amorphous In-Zn oxide (In:Zn = 1:3), Zn atom (bonded to 4 O; 3.95 Å from the defect) at an O vacancy holding two H (charge 0; as two H on metals; the missing O was bonded to 1 In and 3 Zn; nearest metals Zn at 2.1 Å, Zn at 2.1 Å, Zn at 2.3 Å, In at 2.3 Å and Zn at 3.2 Å) by LAK on r²SCAN geometries (remark: such values missed their lab check; a learned potential made the glass) → ⁶⁷Zn quadrupolar coupling constant C_Q 23.7 MHz
amorphous In-Zn oxide (In:Zn = 1:5), Zn atom (bonded to 4 O; 2.50 Å from the defect) at interstitial H (charge +1; as a hydroxyl; nearest metals Zn at 2.5 Å, Zn at 2.5 Å, Zn at 2.6 Å, Zn at 2.7 Å and Zn at 2.8 Å) by LAK on r²SCAN geometries (remark: such values missed their lab check; a learned potential made the glass; includes a lasting rearrangement of the glass) → ⁶⁷Zn quadrupolar coupling constant C_Q 14.4 MHz
amorphous GaZnO_x (Ga/Zn = 1/2), Zn atom (bonded to 3 O at 1.81 to 1.92 Å), non-defective cell, melt-quench realization 1 by r²SCAN with semicore states (remark: such values missed their lab check; a learned potential made the glass) → ⁶⁷Zn quadrupolar coupling constant C_Q 56.2 MHz
amorphous In-Ga-Zn-O (In:Ga:Zn = 5:1:6), Zn atom (neighbours O at 1.90, 1.91 and 1.95 Å; H at 1.69 Å; nearest metal Zn at 2.96 Å; 1.69 Å from the defect) at an O vacancy holding one H (charge +1; as H on metal; the missing O was bonded to 2 In and 2 Zn; nearest metals Zn at 1.9 Å, In at 2.0 Å, In at 2.2 Å, Zn at 2.4 Å and Zn at 3.0 Å) by HSE06 on r²SCAN geometries (remark: such values missed their lab check; a learned potential made the glass) → ⁶⁷Zn quadrupolar coupling constant C_Q 17.3 MHz, EFG asymmetry parameter η 0.66
amorphous In-Ga-Zn oxide (In:Ga:Zn = 2:1:2), Zn atom (bonded to 4 O; 3.51 Å from the defect) at an O vacancy holding one H (charge +1; as H on metal; the missing O was bonded to 1 In, 1 Ga and 1 Zn; nearest metals Ga at 1.6 Å, Zn at 2.0 Å, In at 2.4 Å, Zn at 3.5 Å and Zn at 3.7 Å) by HSE06 on r²SCAN geometries (remark: such values missed their lab check; a learned potential made the glass; the sign means little, as η is near 1) → ⁶⁷Zn quadrupolar coupling constant C_Q -16.1 MHz
amorphous In-Ga-Zn-O (In:Ga:Zn = 3:1:2), Zn atom (bonded to 4 O; 3.55 Å from the defect) at an O vacancy (charge +2; the missing O was bonded to 2 In and 1 Ga; nearest metals In at 2.3 Å, In at 2.4 Å, Ga at 2.6 Å, Zn at 3.4 Å and Ga at 3.5 Å) by r2SCAN (remark: such values missed their lab check; a learned potential made the glass; the sign means little, as η is near 1) → ⁶⁷Zn quadrupolar coupling constant C_Q -11.2 MHz, EFG asymmetry parameter η 0.97
amorphous In-Ga-Zn oxide (In:Ga:Zn = 4:1:1), Zn atom (bonded to 4 O; 2.19 Å from the defect) at interstitial H (charge -1; as a hydroxyl; nearest metals Zn at 2.2 Å, In at 2.4 Å, In at 2.6 Å, Ga at 2.7 Å and Zn at 3.2 Å) by r2SCAN (remark: such values missed their lab check; a learned potential made the glass; the structure isn't a minimum in HSE06; metals trap two of the electrons, and in HSE06 such forms are almost never as stable as charge +1; includes a lasting rearrangement of the glass) → ⁶⁷Zn quadrupolar coupling constant C_Q 26.6 MHz, EFG asymmetry parameter η 0.33
amorphous In-Ga-Zn-O (In:Ga:Zn = 2:2:1), Zn atom (bonded to 4 O at 1.88 to 2.10 Å), non-defective cell, melt-quench realization 3 by r2SCAN (remark: such values missed their lab check; a learned potential made the glass) → ⁶⁷Zn quadrupolar coupling constant C_Q -20.6 MHz, EFG asymmetry parameter η 0.86
amorphous In-Ga-Zn oxide (In:Ga:Zn = 1:1:4), Zn atom (bonded to 4 O; 3.97 Å from the defect) at an O vacancy holding one H (charge +1; as H on metal; the missing O was bonded to 1 Ga and 2 Zn; nearest metals Ga at 1.7 Å, Zn at 1.9 Å, Zn at 2.9 Å, Ga at 3.4 Å and Zn at 3.4 Å) by r2SCAN (remark: such values missed their lab check; a learned potential made the glass) → ⁶⁷Zn quadrupolar coupling constant C_Q 12.9 MHz, EFG asymmetry parameter η 0.70
reduced-density amorphous InGaZnO4 (ρ = 4.75 g cm⁻³), Zn atom (bonded to 4 O; 3.47 Å from the defect) at interstitial H (charge -1; as H on metal; nearest metals Zn at 1.7 Å, In at 1.9 Å, In at 3.4 Å, Zn at 3.5 Å and Ga at 3.5 Å) by r2SCAN (remark: such values missed their lab check; a learned potential made the glass; usually not the lowest form at this charge; includes a lasting rearrangement of the glass) → ⁶⁷Zn quadrupolar coupling constant C_Q 18.0 MHz, EFG asymmetry parameter η 0.36
amorphous In-Ga-Zn-O (In:Ga:Zn = 1:3:6), Zn atom (bonded to 3 O and 1 H; to 4 O without the defect; 1.78 Å from the defect) at an O vacancy holding two H (charge 0; as two H on metals; the missing O was bonded to 1 In, 1 Ga and 2 Zn; nearest metals Ga at 1.8 Å, Zn at 1.8 Å, Zn at 2.5 Å, In at 2.9 Å and Zn at 3.5 Å) by r2SCAN (remark: such values missed their lab check; a learned potential made the glass; includes a lasting rearrangement of the glass) → ⁶⁷Zn quadrupolar coupling constant C_Q 25.4 MHz, EFG asymmetry parameter η 0.46
amorphous InZnO_x (In/Zn = 1/2), Zn atom (bonded to 4 O at 1.95 to 2.05 Å), non-defective cell, melt-quench realization 1 by HSE06 on r²SCAN geometries (remark: such values missed their lab check; a learned potential made the glass) → ⁶⁷Zn quadrupolar coupling constant C_Q 19.6 MHz
amorphous In-Ga-Zn-O (In:Ga:Zn = 1:2:1), Zn atom (neighbours O at 1.91, 1.92, 2.04 and 2.39 Å; nearest metal Zn at 2.97 Å; 2.15 Å from the defect) at an O vacancy (charge +2; the missing O was bonded to 1 In, 1 Ga and 1 Zn; nearest metals Zn at 2.1 Å, Ga at 2.7 Å, In at 2.9 Å, Zn at 3.4 Å and Ga at 3.5 Å) by LAK on r²SCAN geometries (remark: such values missed their lab check; a learned potential made the glass; includes a lasting rearrangement of the glass) → ⁶⁷Zn quadrupolar coupling constant C_Q 32.4 MHz, EFG asymmetry parameter η 0.55
amorphous In-Ga-Zn-O (In:Ga:Zn = 5:1:3), Zn atom (bonded to 4 O at 1.95 to 2.05 Å), non-defective cell, melt-quench realization 1 by r2SCAN (remark: such values missed their lab check; a learned potential made the glass) → ⁶⁷Zn quadrupolar coupling constant C_Q 17.3 MHz, EFG asymmetry parameter η 0.43
amorphous In-Ga-Zn oxide (In:Ga:Zn = 3:1:1), Zn atom (bonded to 4 O; 2.74 Å from the defect) at an O vacancy holding one H (charge +1; as H on metal; the missing O was bonded to 1 In and 3 Zn; nearest metals In at 2.0 Å, Zn at 2.1 Å, Zn at 2.2 Å, Zn at 2.7 Å and Zn at 3.2 Å) by HSE06 on r²SCAN geometries (remark: such values missed their lab check; a learned potential made the glass) → ⁶⁷Zn quadrupolar coupling constant C_Q 26.5 MHz
amorphous GaZnO_x (Ga/Zn = 2/1), Zn atom (bonded to 4 O; 2.54 Å from the defect) at interstitial H (charge +1; as a hydroxyl; nearest metals Zn at 2.2 Å, Zn at 2.4 Å, Zn at 2.5 Å, Ga at 2.7 Å and Zn at 2.9 Å) by LAK on r²SCAN geometries (remark: such values missed their lab check; a learned potential made the glass) → ⁶⁷Zn quadrupolar coupling constant C_Q 23.3 MHz
amorphous In-Ga-Zn-O (In:Ga:Zn = 1:1:2), Zn atom (bonded to 4 O; to 5 O without the defect; 2.25 Å from the defect) at an O vacancy (charge 0; the missing O was bonded to 1 In, 1 Ga and 2 Zn; nearest metals In at 1.5 Å, Zn at 2.2 Å, Zn at 2.3 Å, Ga at 2.7 Å and Zn at 3.5 Å) by r2SCAN (remark: such values missed their lab check; a learned potential made the glass) → ⁶⁷Zn quadrupolar coupling constant C_Q -21.5 MHz, EFG asymmetry parameter η 0.18
amorphous In-Ga-Zn-O (In:Ga:Zn = 4:2:3), Zn atom (bonded to 4 O; to 5 O without the defect; 3.41 Å from the defect) at an O vacancy (charge +2; the missing O was bonded to 2 In and 1 Zn; nearest metals Zn at 2.0 Å, In at 2.4 Å, In at 2.6 Å, In at 3.1 Å and Zn at 3.1 Å) by HSE06 on r²SCAN geometries (remark: such values missed their lab check; a learned potential made the glass) → ⁶⁷Zn quadrupolar coupling constant C_Q 19.5 MHz
amorphous In-Ga-Zn-O (In:Ga:Zn = 2:1:3), Zn atom (bonded to 4 O; 3.96 Å from the defect) at interstitial H (charge +1; as a hydroxyl; nearest metals Zn at 2.3 Å, In at 2.3 Å, Zn at 2.4 Å, Ga at 2.7 Å and Zn at 3.0 Å) by LAK on r²SCAN geometries (remark: such values missed their lab check; a learned potential made the glass) → ⁶⁷Zn quadrupolar coupling constant C_Q 15.8 MHz
amorphous In-Zn oxide (In:Zn = 1:1), Zn atom (bonded to 4 O; 2.97 Å from the defect) at an O vacancy holding one H (charge -1; as H on metal; the missing O was bonded to 3 In and 1 Zn; nearest metals In at 1.7 Å, In at 2.3 Å, In at 2.5 Å, In at 2.5 Å and Zn at 3.5 Å) by r2SCAN (remark: such values missed their lab check; a learned potential made the glass; it may ionize in a larger cell; metals trap two of the electrons, and in HSE06 such forms are almost never as stable as charge +1; the sign means little, as η is near 1) → ⁶⁷Zn quadrupolar coupling constant C_Q 15.5 MHz, EFG asymmetry parameter η 1
amorphous In-Ga-Zn-O (In:Ga:Zn = 2:1:1), Zn atom (bonded to 4 O; 3.61 Å from the defect) at an O vacancy (charge +2; the missing O was bonded to 3 In and 1 Zn; nearest metals In at 2.4 Å, Zn at 2.5 Å, In at 2.6 Å, In at 2.6 Å and In at 3.4 Å) by HSE06 on r²SCAN geometries (remark: such values missed their lab check; a learned potential made the glass) → ⁶⁷Zn quadrupolar coupling constant C_Q 25.8 MHz
amorphous Ga-Zn oxide (Ga:Zn = 1:1), Zn atom (bonded to 4 O; 2.80 Å from the defect) at interstitial H (charge +1; as a hydroxyl; nearest metals Zn at 2.3 Å, Zn at 2.4 Å, Zn at 2.5 Å, Zn at 2.8 Å and Zn at 3.2 Å) by r2SCAN (remark: such values missed their lab check; a learned potential made the glass) → ⁶⁷Zn quadrupolar coupling constant C_Q -19.6 MHz, EFG asymmetry parameter η 0.51
amorphous In-Ga-Zn-O (In:Ga:Zn = 1:3:2), Zn atom (bonded to 3 O and 1 H; to 4 O without the defect; 1.71 Å from the defect) at an O vacancy holding two H (charge 0; as two H on metals; the missing O was bonded to 2 Ga and 1 Zn; nearest metals Ga at 1.7 Å, Zn at 2.0 Å, Ga at 2.0 Å, Ga at 3.1 Å and In at 3.4 Å) by r2SCAN (remark: such values missed their lab check; a learned potential made the glass) → ⁶⁷Zn quadrupolar coupling constant C_Q 20.2 MHz, EFG asymmetry parameter η 0.73
amorphous InZnO_x (In/Zn = 2/1), Zn atom (bonded to 4 O at 1.97 to 2.07 Å), non-defective cell, melt-quench realization 2 by LAK on r²SCAN geometries (remark: such values missed their lab check; a learned potential made the glass) → ⁶⁷Zn quadrupolar coupling constant C_Q -17.9 MHz
amorphous In-Ga-Zn-O (In:Ga:Zn = 2:3:1), Zn atom (bonded to 4 O; to 5 O without the defect; 2.54 Å from the defect) at interstitial H (charge -1; as a hydroxyl; nearest metals Zn at 2.5 Å, Ga at 2.6 Å, In at 2.8 Å, In at 2.9 Å and In at 3.0 Å) by HSE06 on r²SCAN geometries (remark: such values missed their lab check; a learned potential made the glass; metals trap two of the electrons, and in HSE06 such forms are almost never as stable as charge +1; includes a lasting rearrangement of the glass; the sign means little, as η is near 1) → ⁶⁷Zn quadrupolar coupling constant C_Q -23.0 MHz
amorphous In-Ga-Zn oxide (In:Ga:Zn = 3:2:1), Zn atom (bonded to 4 O at 1.92 to 2.13 Å), defect-free, quenched sample 2 by LAK on r²SCAN geometries (remark: such values missed their lab check; a learned potential made the glass) → ⁶⁷Zn quadrupolar coupling constant C_Q 21.7 MHz